## alpha-Al2O3 in No. 167, point defect C_Al, net spin moment: 0 μB for charge +1, 1 μB for charge 0
DFT (r2SCAN) results
remark: such values missed their lab check
emission width at 0 K (electron capture at charge +1): 0.80 eV
emission width at 0 K (hole capture at charge 0): 0.90 eV

## 4H-SiC, B_C-V_Si associate, at h-C and h-Si lattice sites, total magnetization 0 μB for q = +1 and 1 μB for q = 0
DD-r2SCAN results
remark: one charge is never the lowest (negative U); the same atoms are lower as another defect; the spin is unsure; it has rearranged away from the named sites; such values missed their lab check
emission width at 0 K (hole capture at charge 0): 0.40 eV